DFT results

[HSE06] Ta4Pd3Au in Pm, biaxially strained by +1% in the (100) plane, cell otherwise fixed: D(E) averaged from about 0.2 eV below to about 0.2 eV above EF = 0.512 states/eV per atom